First-principles data

DFT-LDA run on SnSi3Ge2N8 (Pm) finished: volume = 11.6 Å³ per atom